Computed values

With PET-OMat-S (machine-learned potential), we obtain for Ga4P3N (P-43m) a GaN–GaP mixing energy (F$\bar{4}$3m endmembers as reference) of 140.7 meV atom⁻¹.
Calculations on Ga$_4$PN$_3$ (P$\bar{4}$3m) with PET-MAD-S 1.6+D3(BJ) (machine-learned potential) yield a GaN–GaP mixing energy (F$\bar{4}$3m endmembers as reference) of 209.4 meV atom⁻¹.
Calculations on Ga$_8$P$_5$N$_3$ (I$\bar{4}$m2) with WC (remark: doubtful: it includes the strain energy of another functional's geometry) yield a GaN–GaP mixing energy (F$\bar{4}$3m endmembers as reference) of 207.2 meV atom⁻¹.